ωB97M-V/SMD//B3LYP-D4 gives aqueous Si–N bond cleavage in SiF3-N(SiH3)2 (Si3N4 cluster model) by H2O with the assistance of H2SO4 (3 additional explicit water molecules, 1 M preassociated etchant, associative pathway) (remark: this method missed its lab check) an electronic energy of the third intermediate relative to the separated reactants (adduct) of -76.7 kJ/mol, an electronic energy of the fourth transition state relative to the separated reactants (Si-O breaks and 2 H transfers) of -25.9 kJ/mol, an electronic energy of the fourth intermediate relative to the separated reactants (adduct) of -62.1 kJ/mol, an electronic energy of the fifth transition state relative to the separated reactants (Si-N breaks) of -41.5 kJ/mol and an electronic energy of the product complex relative to the separated reactants of -85.1 kJ/mol.

r2SCAN+rVV10 predicts that H2O on clean anatase TiO2(001) (coverage 0.78 per nm², reacted: split into OH (on Ti) and H (on O), 1 O-H bond opened) (remark: not checked against measurements; the real surface's reconstruction is left out) has a reactive adsorption energy from the gas (negative if exothermic) of -2.11 eV.

PBEsol on r2SCAN geometries gives glide on (001) with slip vector 1/2[110] in GaAs (F-43m, #216) (interplanar spacing 1.42 Å at the slip plane) (remark: not checked against measurements) a unstable stacking fault energy (relaxed only along the normal) of 1902 mJ/m².

r2SCAN gives Nb at the [1-210](10-11) STGB in hcp Ru (tilt axis [1-210], boundary plane (10-11)) (on a Ru site at a distance of 1.9 Å from the grain boundary plane, 1 solute atom per 0.66 nm² of boundary) (remark: this method missed its lab check) a segregation energy from a substitutional site in bulk Ru (negative if bound) of -0.04 eV.

a collision-limit estimate on ωB97M-V//PBE0-D3(BJ) predicts that the gas-phase reaction Ga(iPr)Cl2 → GaCl2 + iPr (remark: not checked against measurements) has a log10 of an upper bound on the high-pressure rate constant in s⁻¹ (200 °C) of -11.3, a log10 of an upper bound on the high-pressure rate constant in s⁻¹ (300 °C) of -5.9 and a log10 of an upper bound on the high-pressure rate constant in s⁻¹ (400 °C) of -2.2.

r2SCAN+rVV10 predicts that a surface O atom (bonded to H, and to Si of the adsorbate; accepting an H bond from O, donating an H bond to O; 0.8 Å above the adsorbate-free surface's top heavy atom) beside reacted SiCl2 (turned into Cl2HOSi (with OH from the slab, on Si)) on α-cristobalite SiO2(101) with 4.9 single silanols per nm² (coverage 0.61 per nm²) (remark: other products may be lower) has a bond length O-H of 0.98 Å, a bond length O-Si (to the adsorbate) of 1.63 Å, a hydrogen-bond length from H to its acceptor (accepted from O) of 1.90 Å and a hydrogen-bond length from H to its acceptor (donated to O) of 1.82 Å.

r2SCAN predicts that antipolar orthorhombic (Pbca) HfO2 with Al on 3.12% of the cation sites and Nb on 3.12% of the cation sites (stress-free, one quasi-random Hf30AlNbO64 cell) (remark: not checked against measurements) has a theoretical band gap (counting any defect levels) of 3.55 eV.

PBE0-D3(BJ)//ωB97X-D3(BJ) predicts that the gas-phase reaction HfI4 + HOSiH2OSiH2OH → Hf(OSiH2OSiH2OH)I3 + HI (second reactant: a molecular model of a pair of neighbouring silanols; surface modeled: silica) (remark: not checked against measurements; a proton relay through the neighboring OH wasn't searched, and can be far lower; another of the model's groups binds in the highest saddle, which may lie too low) has an activation enthalpy at 298 K (from separated reactants, singlet path) of -57.0 kJ/mol.

HISS predicts that amorphous gallium zinc oxide (1:2 Ga:Zn) with one O replaced by N (site: O, original bonds: Zn 1.95/1.97/2.00/2.02 Å, Fermi level: CBM, reference states: ½N2 and ½O2) (remark: a learned potential made the glass; not checked against measurements, and a related check on crystals missed; a single hole may be bound too weakly; one site in one model) has a formation energy (charge 0) of 4.51 eV.

r2SCAN gives vacancy-mediated migration of silicon in TiAl3 (I4/mmm, #139) (Al-substitutional, in a pair with V_Al, rich limits at Δμi = 0 or zero vacancy formation energy, whichever is reached first, without other compounds) (remark: this method missed its lab check; an upper bound; diffusion in real samples may be far faster) an activation energy of diffusion with equilibrium vacancies (Ti-rich) of 2.97 eV and an activation energy of diffusion with equilibrium vacancies (Al-rich) of 3.55 eV.

r2SCAN-D4/SMD//B3LYP-D4 with no outer waters predicts that the aqueous equilibrium [Ca(H2O)9]²⁺ + C2H6O7P2²⁻ ⇌ [Ca(C2H6O7P2)(H2O)5] + 4 H2O (ligand, in any protonation state: 1-hydroxyethane-1,1-diphosphonate) (remark: the same calculation in ωB97M-V/SMD missed its lab check; the method's mean absolute error on like measurements is 8.8 log units) has a log10 of the binding constant at 25 °C of 14.4.

PBEsol + Boltzmann transport with a constant relaxation time gives CaPtGa (Pnma) (r2SCAN structure, axes b < a < c) (remark: the same calculation in r2SCAN missed its lab check on Hall coefficients for a constant mean free path; the mean Hall coefficient's sign depends on the scattering that is assumed; so anisotropic that a polycrystal's value can lie far from the mean) an ordinary weak-field Hall coefficient at 295 K (negative if electron-like) (field along a) of 2.08 ×10⁻¹⁰ m³/C, an ordinary weak-field Hall coefficient at 295 K (negative if electron-like) (field along b) of -0.679 ×10⁻¹⁰ m³/C, an ordinary weak-field Hall coefficient at 295 K (negative if electron-like) (field along c) of 0.970 ×10⁻¹⁰ m³/C and an ordinary weak-field Hall coefficient at 295 K (negative if electron-like) (averaged over directions) of 0.791 ×10⁻¹⁰ m³/C.